At the SevenNet-0 (machine-learned potential) level, Gd3CsNa2S6 (No. 12) shows a cell volume per atom of 26.5 Å³/atom.